DFT results

When an O atom (neighbours Ga at 1.87 Å (which has 4 O), Ga at 1.89 Å (4 O), Ga at 2.04 Å (4 O); 2.21 Å from the defect) at an O vacancy holding two H (charge 0; as two H on metals; the missing O was bonded to 2 In and 2 Ga; nearest metals Ga at 1.8 Å, In at 2.1 Å, Ga at 2.4 Å, In at 2.5 Å and In at 3.6 Å) in non-crystalline InGaZnO<sub>4</sub> formed by cooling at 270 kelvin per picosecond is calculated with HSE06 ΔSCF on r²SCAN geometries (remark: not checked against measurements; a learned potential made the glass), the ΔE<sub>B</sub>(O 1s) with respect to the pristine-film O average is 0.65 eV.